- S-decorated O vacancy near the interface of amorphous HfO2 on amorphous In3GaZn2O8, 0.5 Å into the amorphous In3GaZn2O8 from interface 1: TASK (remark: one site in one model; one charge is only metastable; the glass itself may hold the carrier; includes a wider rearrangement of the stack; the same calculation in HSE06 missed its lab check) thermodynamic transition level ε(+3/+2) relative to the valence band maximum of amorphous In3GaZn2O8 -0.68 eV
- N-decorated O vacancy near the interface of amorphous Al2O3 on amorphous In3GaZn2O8, 0.6 Å into the amorphous In3GaZn2O8 from interface 2: TASK (remark: one site in one model; a metastable level in HSE06; includes a wider rearrangement of the stack; the same calculation in HSE06 missed its lab check) thermodynamic transition level ε(+3/+2) relative to the valence band maximum of amorphous In3GaZn2O8 1.05 eV